Crystal, System, Theory, Mean fluorine-molybdenum bond length to the surface before the kick [angstrom], net Bader charge of the kicked fluorine atom prior to recoil [e], Mean Bader charge on the bonded Mo neighbors before the kick [e]
initially clean Mo(110) with 14.3 F atoms added per nm², "recoil ejection of F from the surface, outermost F atom with 2 F-Mo bonds to the surface, recoil along the outward surface normal, 0.84 nm² cell, 0 K", DFT (r2SCAN), 2.09, -0.62, 0.62